crystal & symmetry & method & volume per atom [Å³/atom] \\
\hline
Sr2Zn3In4Ga & P-4m2, No. 115 & r2SCAN & 24.0 \\